Simulation summary

## SrSnBr2I2 [R3m]
LDA results
theoretical smallest direct gap: 2.080 eV

## InAlPAs [R3m], +1% biaxial strain in the (0001) plane
GGA-PBEsol results
theoretical smallest direct gap: 0.738 eV